DFT results

compound & system & theory & remark & result \\
\hline
a free-standing (100) film of 8 cation layers cut from tetragonal (P42/nmc) HfO2 & indexed on a 3.6 × 3.6 × 5.2 Å cell, with 2 × (O replaced by 2 F) on each face per 37 Å² cell & LDA on r²SCAN+rVV10 geometries & not checked against measurements & bulk energy difference ΔE, parent phase minus monoclinic (P21/c) phase 114.6 meV per cation \\
wurtzite Ga$_{0.75}$Sc$_{0.25}$N alloyed with B at 8.33% of the cation sites & no applied stress, one SQS realization with cell contents Ga$_{32}$Sc$_{12}$B$_{4}$N$_{48}$ & DFT (r2SCAN) & the same calculation in r2SCAN+rVV10 missed its lab check & optical dielectric constant normal to the c-axis 5.66; out-of-plane optical dielectric constant (parallel to c) 5.83 \\